Simulation summary

When a (010) slab of strontium arsenide (Sr₃As₂) (space group No. 71) (8.9 Å film) is calculated with DFT (r2SCAN), the E_vac − E_CBM is 2.75 eV.

We ran vdW-DF2 on an ultrathin sheet of HfTeSe₄ (space group No. 10) (3 layers) and found that its E_vac − E_CBM is 4.96 eV.

We ran DFT (r2SCAN) on the (11-20) surface of Hf2PtNiSi2 (space group R3m) (4.2 Å film) and found that its E_vac − E_CBM is 3.77 eV.

We ran hybrid DFT (HSE06) on the SrCF (010) surface (space group No. 12) (10.2 Å film) and found that its E_vac − E_CBM is 0.87 eV.

When a sheet of PbFAt (space group P4/nmm) (2 layers) is calculated with MGGAC, the E_vac − E_CBM is 4.12 eV.

We ran rVV10 on a (001) slab of silver sulfite (Ag₂SO₃) (space group No. 14) (14.1 Å film) and found that its E_vac − E_CBM is 3.75 eV.

When a sheet of NbSe2Cl2 (space group P-1) (2 layers) is calculated with HSE12, the E_vac − E_CBM is 3.65 eV.

We ran r2SCAN+rVV10 on the BaSbAsO₆ (112̄0) surface (space group No. 149) (7.7 Å film) and found that its E_vac − E_CBM is 4.21 eV.